According to PET-MAD-S 1.6 (machine-learned potential), Cu2Cd2N [P4/mmm] has a V/N of 15.1 Å3/atom.
At the PBEsol+D3 level, MgO2Sn [P4mm] (at 4 gigapascals) (remark: doubtful: it relaxed to a cell whose proportions differ from the given one's by over 8%) shows a V/N of 14.9 Å3/atom.
According to PBEsol, L12 Fe3Pt has a compression modulus of 181 GPa.
According to GFN1-xTB (tight binding), Si2GeSn [Cm] (+0.5% biaxial strain in the (001) plane) has a V/N of 24.8 Å3/atom.
At the PET-OMat-S+D3(BJ) (machine-learned potential) level, indium oxybromide (InOBr) [Pmmn] (remark: without LO-TO splitting) shows a highest optical phonon frequency at Γ of 604 1/cm.
According to PBEsol, TiRhAl2 [I4/mmm] has an electronic DOS in a window of about ±0.2 eV centered on the Fermi energy of 0.893 states/eV per atom, a mean Fermi velocity ⟨vF⟩ of 2.197 10⁵ m/s, a spin polarisation of the electronic states near the Fermi level of 77.56 % and a highest spin magnetic moment among all atomic sites of 0.870 μ_B.
At the PBE level, ordered Mg0.5Zn0.5O [P-4m2] (biaxial ε∥ = +2.4%, (001) plane) shows an out-of-plane strain normal to (001) of -3.804 %.
According to r²SCAN, matlockite-type BaClF has an a-axis lattice constant of 4.400 Å, a crystal density of 4.551 g/cm3 and an average distance from each atom to its closest neighbor of 2.839 Å. In experiments on BaClF (P4/nmm), a = 4.394 Å (PbFCl type) and the density is 4.51 g/cm³ (tetragonal, 291 K).